Calculated properties

Crystal; Case; Method; C–H distance of the forming or breaking bond in the activated complex [Å]; H–Ru distance of the forming or breaking bond in the activated complex [Å]; C–Ru distance of the forming or breaking bond in the activated complex [Å]
Ru(0001) (clean surface); "reaction Hf(NMe2)4 → C8H23HfN4* + H* (by C-H scission; Hf(NMe2)4 = tetrakis(dimethylamido)hafnium) at a full inhibitor layer of benzotriazole (bound by benzotriazole → C6H5N3*; 1.9 per nm²), less one molecule per cell,, surface cell area 1.57 nm²"; r2SCAN+rVV10; 1.50; 1.71; 2.31